[DFT-r2SCAN] Ag₂Sc (space group I4/mmm, tetragonal): atomic volume = 18.6 Å^3/atom